First-principles data

4H-CSi (P6$_3$mc, no. 186), Si$_{\mathrm{C}}$–Al$_{\mathrm{Si}}$, 4H polytype, charge +1, on the Si site with 4 C at 1.88 to 1.89 Å and the C site with 4 Si at 1.89 Å, atom: Al with 4 C at 1.92 to 2.25 Å and 4 Si at 2.47 to 2.57 Å, part of the defect
functional: DFT (r2SCAN)
ground-state partial charge on aluminum from Bader analysis: 2.27 e

Si$_{0.5}$Ge$_{0.5}$(100)(2×1) surface with one hydrogen atom bonded to each end of every dimer, Al atom (in C2H6Al; bonded to 2 C, and to Si of the surface) of the adsorbed product of the step Si-H* + AlMe3 → Si-AlMe2* + CH4, surface concentration Γ = 0.82 nm⁻²
functional: r2SCAN on r2SCAN+rVV10 geometries
remark: one random arrangement of the alloy; the product may have lower forms
Bader effective charge of aluminum in the ground state: 2.12 e
Bader charge on Al in the core-hole state, including the charge of the hole: 1.39 e
core-hole-induced increase in the adsorbate's Bader electron count (overestimates CT): 1.20

monoclinic HfO$_2$ (P2$_1$/c, no. 14), Ta$_{\mathrm{Hf}}$–Al$_{\mathrm{Hf}}$, charge 0, atom: Al with 6 O at 1.85 to 2.07 Å, part of the defect
functional: DFT (r2SCAN)
ground-state partial charge on aluminum from Bader analysis: 2.52 e

bare TiN(100) surface, Al atom (in C4H10Al; bonded to 2 C, and to N and Ti of the surface) of the adsorbed product of the step AlEt3 → AlEt2* + Et*, surface concentration Γ = 0.86 nm⁻²
functional: r2SCAN on r2SCAN+rVV10 geometries
remark: the product may have lower forms
Bader effective charge of aluminum in the ground state: 1.84 e
Bader charge on Al in the core-hole state, including the charge of the hole: 1.43 e
core-hole-induced increase in the adsorbate's Bader electron count (overestimates CT): 1.08

α-cristobalite SiO$_2$(101) slab terminated by 2.4 Me3SiO and 2.4 OH groups per nm² of surface, Al atom (bonded to H and 2 C, and to O of the surface) of intact adsorbed AlHMe2, surface concentration Γ = 0.61 nm⁻²
functional: r2SCAN on r2SCAN+rVV10 geometries
remark: one of several forms of this termination
Bader effective charge of aluminum in the ground state: 2.27 e
Bader charge on Al in the core-hole state, including the charge of the hole: 2.33 e
core-hole-induced increase in the adsorbate's Bader electron count (overestimates CT): 0.17

wurtzite AlN (P63mc), C on N's site next to Ge on Al's site, charge -2, atom: Al with 3 N at 1.91 to 1.92 Å and 1 C at 1.92 Å, 1.9 Å from the defect
functional: DFT (r2SCAN)
ground-state partial charge on aluminum from Bader analysis: 2.38 e
Bader charge difference Δq of Al (defective minus pristine crystal): -0.03 e

bare α-Al2O3(0001), surface Al atom (bonded to 3 O, and to F of the adsorbate; 0.4 Å above the adsorbate-free surface's top heavy atom) beside intact adsorbed SiF2, coverage 0.73 per nm²
functional: r2SCAN on r2SCAN+rVV10 geometries
remark: partly dissociated, with a bond stretched by over 18%; at best metastable, as a reacted form is lower
Bader effective charge of aluminum in the ground state: 2.48 e
Bader charge on Al in the core-hole state, including the charge of the hole: 2.97 e